Simulation summary

formula  space group  case  method  result
Au3Cu7  C2/m  (100) surface plane, d_slab = 13.3 Å  r2SCAN  surface energy 1.43 J/m²
MAX-phase niobium gallium carbide  -  Fe dopant on a Ga site (FeGa), x_Fe = 25%  r2SCAN  density of states within about 0.4 eV of the Fermi level 0.410 states/eV per atom; spin polarisation near the Fermi level -4.58 %; net spin moment of the cell 1.613 μB; largest spin moment on one atom 2.237 μB